First-principles data

crystal; symmetry; case; theory; remark; result
CaAgAuGeS4; C2; -; sX-LDA; -; calculated E_gap 1.39 eV
MnAsSe2S2; P-1; -; mBEEF; -; calculated E_gap 0.00 eV
TiIn3Al4N8; P3m1; -; PET-OMat-S (machine-learned potential); -; ΘD (elastic) 502.6 K
BaAl4; I4/mmm; substitutional indium on the aluminum site (5-fold site), under -1.5% of biaxial strain in the (001) plane, 1 in 20; DFT (PBEsol); -; "lattice parameter a 4.442 Å; c-axis lattice parameter 11.44 Å; avg. dopant–NN distance (5 neighbors) 2.773 Å; change in cell volume per atom 0.633 %"
FeCo2Ni2(110) slab; I4mm; 3.5 Å film; HSE06 hybrid DFT; doubtful: it includes the strain energy of another functional's geometry; specific surface energy 1.70 J m-2
Ta3Nb3AsP5; Cm; neutral Ta vacancy (site 1 of 3), 36-atom cell; DFT (PBEsol); doubtful; "net spin magnetisation per cell 0.427 μ_B; maximum local spin moment 0.035 μ_B"
CsPrS2; P63/mmc; -; HSE06 hybrid DFT; -; maximum local spin moment 2.030 μ_B
Y2Pt4NiGa3; C222; substitutional cadmium on the gallium site (8-fold site), 1 in 9; DFT (PBEsol); -; energy of substitution 0.91 eV
ScNi2B2C; I4/mmm; -; HSE06 hybrid DFT; doubtful: it includes the strain energy of another functional's geometry; ΔEf -0.49 eV atom⁻¹
D03 Fe3Ga; -; substitutional silicon on the iron site (next to 8 Fe), 16.7% Si; HSE06 hybrid DFT; doubtful: the cell isn't fully relaxed; "density of states within about 0.4 eV of the Fermi energy 0.256 states/eV per atom; spin polarization near EF -13.46 %; net spin magnetisation per cell 13.42 μ_B; maximum local spin moment 2.978 μ_B"
Cs2SrMnBr6(10-10) slab; P-3m1; 13.3 Å film; WC; -; E_vac − E_VBM 4.89 eV
Ta3B2; P4/mbm; substitutional antimony on the tantalum site (12-fold site), 1 in 18; OFR2; doubtful: it includes the strain energy of another functional's geometry; energy of substitution 3.12 eV
MgLa3O; Pm-3m; neutral lanthanum vacancy, 40-atom cell, from the pure elements; vdW-DF2; doubtful: it includes the strain energy of another functional's geometry; E_f 0.98 eV
V4CrFe3; P4/mmm; neutral Cr-on-V antisite (8-fold site), 32-atom cell, from the pure elements; r2SCAN meta-GGA; doubtful; E_f 0.62 eV
ScV3B8; P6/mmm; neutral V-on-Sc antisite, 48-atom cell; HSEsol; -; density of states within about 0.4 eV of the Fermi energy 0.280 states/eV per atom
Ca6IrAg5(010) slab; Cmmm; 7.6 Å film; N12; doubtful; density of states within about 0.2 eV of the Fermi energy 0.534 states/eV per atom